{"compound": "Pb2Sn2S3Se", "space_group": "R-3m", "method": "DFT-PBEsol", "bulk modulus [GPa]": 59}
{"compound": "Cd4HgO5", "space_group": "C2/m", "method": "MACE-MPA-0 (machine-learned potential)", "bulk modulus [GPa]": 121}
{"compound": "W4S6TeSe", "space_group": "Pm", "method": "r2SCAN+D3(BJ)", "bulk modulus [GPa]": 57}
{"compound": "La3Ga2Ge4", "space_group": "C2/m", "method": "DFT-PBEsol", "bulk modulus [GPa]": 71}
{"compound": "Sc3Cu7Zn2", "space_group": "R-3m", "method": "DFT-PBEsol", "bulk modulus [GPa]": 122}
{"compound": "BaCaSr2Zn2Bi4", "space_group": "Cm", "method": "PET-OMat-S+D3(BJ) (machine-learned potential)", "bulk modulus [GPa]": 31}
{"compound": "A15 V3Pd", "method": "DFT-PBEsol", "bulk modulus [GPa]": 216}
{"compound": "Ta3NbW8", "space_group": "Cm", "method": "DFT-PBEsol", "bulk modulus [GPa]": 282}
{"compound": "RuFeP2", "space_group": "Pmc21", "method": "SevenNet-0 (machine-learned potential)", "remark": "doubtful: it relaxed to a cell whose proportions differ from the given one's by over 8%", "bulk modulus [GPa]": 201}
{"compound": "Rb4SSe", "space_group": "R-3m", "method": "PET-MAD-S 1.6 (machine-learned potential)", "bulk modulus [GPa]": 16}
{"compound": "Ge4Sn5SiC6", "space_group": "Cm", "method": "PET-MAD-S 1.6 (machine-learned potential)", "bulk modulus [GPa]": 111}
{"compound": "LuTi2Ir2", "space_group": "Fmmm", "method": "DFT (r2SCAN)", "bulk modulus [GPa]": 160}
{"compound": "Ta3WC3", "space_group": "R3m", "method": "MACE-MPA-0 (machine-learned potential)", "bulk modulus [GPa]": 297}
{"compound": "chalcopyrite CuBSe2", "method": "DFT (r2SCAN)", "bulk modulus [GPa]": 98}
{"compound": "SrCa3Al4O10", "space_group": "P1", "method": "rigid-ion Morse (force field)", "bulk modulus [GPa]": 148}
{"compound": "Cs2MgCl4", "space_group": "I4/mmm", "method": "DFT (LDA)", "bulk modulus [GPa]": 28}
{"compound": "Li2CaY3S6", "space_group": "C2/m", "method": "hybrid DFT (HSE06)", "bulk modulus [GPa]": 60}
{"compound": "YbPd4Pt", "space_group": "Cmmm", "method": "SevenNet-0 (machine-learned potential)", "bulk modulus [GPa]": 131}
{"compound": "Sr3SeTe2", "space_group": "Immm", "method": "DFT-PBEsol", "bulk modulus [GPa]": 39}
{"compound": "Fe2Ni3Cu", "space_group": "P4/mmm", "method": "PET-OMat-S (machine-learned potential)", "bulk modulus [GPa]": 168}
{"compound": "Fe2Mn", "space_group": "P-3m1", "method": "DFT-PBEsol", "bulk modulus [GPa]": 244}
{"compound": "PNF2", "space_group": "Cmc21", "method": "r2SCAN+D3(BJ)", "bulk modulus [GPa]": 16}
{"compound": "Zr4ZnIn", "space_group": "C2/m", "method": "MACE-MPA-0 (machine-learned potential)", "bulk modulus [GPa]": 105}
{"compound": "KRb3CdP2", "space_group": "R3m", "method": "PET-OMat-S (machine-learned potential)", "bulk modulus [GPa]": 14}